DFT results

With r²SCAN+D3(BJ), we obtain for Ba2ZnO3 [C2/c, No. 15] a mean electronic relative permittivity of 4.017 and a long-wavelength refractive index (mean over directions) of 2.004. With DFT-PBEsol, we obtain for SrCa3Te2S2 [Cmmm] a mean electronic relative permittivity of 5.974 and a long-wavelength refractive index (mean over directions) of 2.444.